Calculated properties

* As1 C2 Sn1 Ta4 (P$\bar{6}$m2), +2.4% isotropic strain within the (0001) plane: r²SCAN lattice strain Δd/d$_0$ of the (0001) planes -2.256 %
* Ga2 La1 (P6/mmm), +2% strain applied along the [1$\bar{1}$00] axis: r²SCAN lowest zone-center optical phonon frequency (negative if imaginary) 57.90 cm⁻¹
* Hf1 S2 Sn1 Te2 (Imma), -2.4% isotropic strain within the (001) plane: SCAN mean density of states in a window of roughly ±0.4 eV centred on E$_F$ 0.279 states/eV per atom
* MoAl2 (I4/mmm), on the lattice of CoAl2: MS-B86bl mean density of states in a window of roughly ±0.2 eV centred on E$_F$ 0.808 states/eV per atom, average electron speed at the Fermi level 3.368 10⁵ m/s
* Li2 O6 S1 Si1 (R3): mBEEF hole effective mass m$_h$* harmonically averaged over directions 3.474 mₑ
* HfNb2Mo (Immm), on the lattice of TiNb2Mo: r2SCAN-L mean density of states in a window of roughly ±0.2 eV centred on E$_F$ 1.080 states/eV per atom, average electron speed at the Fermi level 4.268 10⁵ m/s
* Bi1 Ga2 Sb1 (P$\bar{4}$m2), P$\bar{4}$m2 ordering, 67% unlike pairs: PET-MAD-S 1.6 (machine-learned potential) volume 31 Å³ per atom
* CsGeO6Br (P312): MS2 (remark: doubtful: it includes the strain energy of another functional's geometry) formation energy -0.6 eV atom⁻¹
* Ba3 Mn1 O6 Sb2 (P$\bar{3}$m1), under an applied pressure of 6 GPa: DFT-LDA mean density of states in a window of roughly ±0.4 eV centred on E$_F$ 0.192 states/eV per atom, near-E$_F$ spin polarization 17.83 %, maximum site-projected spin moment 4.074 μ_B
* MgPd2Zn (P4/mmm), P4/mmm order with 33% unlike pairs: DFT-LDA (remark: doubtful: it includes the strain energy of another functional's geometry) energy difference ΔE with respect to the Fm$\bar{3}$m ordered configuration 6.632 meV/atom
* Co2 Ga2 Lu1 (I4/mmm): PET-OMat-S (machine-learned potential) C44 39.57 GPa, ν (Hill average) 0.342, longitudinal sound speed in the polycrystalline material 4.334 km s⁻¹, v$_t$ (polycrystal) 2.123 km s⁻¹, Debye temperature from elastic constants 282.7 K
* AgAlSnSe4 (I-4): HSE (remark: doubtful) hole effective mass m$_h$* harmonically averaged over directions 0.404 mₑ